First-principles data

tantalum metal in Im$\bar{3}$m, #229, random substitution of tantalum by silver, 3.0 for every 100 atomic sites of the perfect crystal; DFT (PBEsol); RMS atomic displacement from lattice sites 0.03 angstrom; max. principal strain vs. ideal crystal of equal volume, any cell, ±2 % points 0.2 %